Simulation summary

HSE06 predicts that K5MnCl8 (Cmmm) has a computed band gap of 2.01 eV. r2SCAN gives SrNi4In6 (I-42m) a colour CIELAB (L*) of 80, a colour CIELAB (a*) of 0.00, a colour CIELAB (b*) of -1 and a colour CIELAB (C*) of 1. r2SCAN+rVV10 shifted to the HSE06 gap predicts that K3HfS3 (C2/m) has a refractive index at long wavelengths of 2.40, an electronic permittivity of 5.74, a refractive index at 589 nm of 1.94, a birefringence at long wavelengths of 0.935, a birefringence at 589 nm of 1.185 and an onset of direct absorption at 1 per μm of 1.00 eV. r2SCAN+U gives PbFe2(P2O7)2 (P-1) a sizes of spin moments (with spin-orbit coupling, Fe) of 4.05 μB. r2SCAN+U predicts that Na5W14O44 (P-1) has an electrons per atom (filled shells, W 5d) of 3.0, a band centre from the Fermi level (filled shells, W 5d) of -6.93 eV, an electrons per atom (filled shells, O 2p) of 4.8 and a band centre from the Fermi level (filled shells, O 2p) of -5.38 eV. r2SCAN gives Cs2Ce2O5 (C2/m) a distance to the next valence band of 0.00 eV. r2SCAN gives Ta2VRu3 (Cmmm) a sizes of spin moments (with spin-orbit coupling, V) of 0.48 μB. r2SCAN predicts that PtBe5 (F-43m) has an energy above hull of 0.0 meV/atom, a cohesive energy of 4.60 eV/atom, a density of 7.53 g/cm³ and a formation energy with spin-orbit coupling of -0.483 eV/atom.